Simulation summary

formula; space group; system; method; remark; site-projected net spin of p character (PAW sphere) [electrons]
monoclinic HfO₂; -; zirconium–silicon complex (Zr_Hf–Si_Hf), charge -1, spin 1/2, about C1 symmetry, nucleus: O with 3 Hf at 2.07 to 2.13 Å, 2.75 Å from the atom with the most spin; HSE; -; 0.022
monoclinic ZrO₂; #14; yttrium–nitrogen complex (Y_Zr–N_O), charge +1, spin 1/2, on the O site with 3 Zr at a mean 2.09 Å, about C1 symmetry, nucleus: O with 3 Zr at 2.07 to 2.12 Å, 2.71 Å from the atom with the most spin; HSE; -; 0.022
hexagonal BN; -; vacancy–silicon complex (Vac_B–Si_B), at the measured lattice, charge -3, spin 1/2, about C1 symmetry, nucleus: N with 2 B at 1.44 to 1.57 Å and 1 Si at 1.69 Å, part of the defect, 1.69 Å from the atom with the most spin; HSE; -; 0.051
hexagonal GeO₂; -; yttrium–nitrogen complex (Y_Ge–N_O), charge 0, spin 1, about C1 symmetry, nucleus: O with 1 Ge at 1.70 Å and 1 Y at 2.08 Å, 2.91 Å from the atom with the most spin; HSE; -; 0.018
β-Ga2O3; C2/m; Ta on Ga's site, charge +1, spin 1/2, on the Ga site with 6 O at a mean 2.00 Å, about Cs symmetry, nucleus: O with 4 Ga at 1.87 to 2.09 Å, 3.66 Å from the atom with the most spin, mean of 2 alike; HSE; sensitive to the k-mesh; 0.003
AlN; -; carbon–carbon complex (C_N–C_N), charge +1, spin 1/2, about Cs symmetry, nucleus: N with 4 Al at 1.86 to 1.90 Å, 3.16 Å from the atom with the most spin, mean of 2 alike; HSE; this charge is never the stable one; 0.017
α-Al2O3; R-3c; F on O's site next to La on Al's site, charge 0, spin 1/2, about C1 symmetry, nucleus: O with 4 Al at 1.86 to 2.07 Å, 2.03 Å from the atom with the most spin; HSE; this charge is never the stable one; 0.035
HfZrO4; Pc; Mg on Hf's site next to Ti on Hf's site, polar orthorhombic phase, Hf and Zr in alternate (001) planes, charge -1, spin 1/2, about C1 symmetry, nucleus: O with 2 Hf at 2.02 to 2.21 Å and 1 Zr at 2.16 Å, 2.64 Å from the atom with the most spin; HSE; this charge is never the stable one; 0.052
hexagonal La₂O₃; #164; lanthanum-site chromium, charge -1, spin 2, about C1 symmetry, nucleus: O with 1 Cr at 2.00 Å and 3 La at 2.34 to 2.49 Å, 2.0 Å from the atom with the most spin, mean of 2 alike; HSE; -; 0.005
rutile TiO2; P42/mnm; Cr on Ti's site, charge +1, spin 1/2, about C1 symmetry, nucleus: O with 1 Cr at 1.62 Å and 2 Ti at 2.22 Å, 1.62 Å from the atom with the most spin; HSE; -; -0.120
InGaZnO₄; #10; lithium–aluminum complex (Li_Zn–Al_Zn), Ga and Zn ordered in rows, charge +1, spin 1/2, about C1 symmetry, nucleus: O with 2 Ga at 1.85 to 2.12 Å and 2 Zn at 2.06 to 2.08 Å, 2.6 Å from the atom with the most spin; HSE; -; 0.068
wurtzite GaN; P63mc; F on N's site next to Mn on Ga's site, charge -1, spin 5/2, about C1 symmetry, nucleus: N with 3 Ga at 1.89 to 1.92 Å and 1 Mn at 2.09 Å, 2.09 Å from the atom with the most spin; HSE; -; 0.021